Calculated properties

Q: What does r2SCAN, with a whole hole give for BeK4P2 (space group R-3m, rhombohedral) (element: Be, hole: whole)?
A: The position of the first maximum in the first derivative of the full-core-hole Be K-edge XAS spectrum is 112.5 eV, the position of the first Be K-edge XANES peak (full core hole) is 112.9 eV, the Be K-edge XANES first-peak cross section (full core hole) is 9.500 Mb and the energy of the strongest Be K-edge peak (full core hole) is 112.9 eV.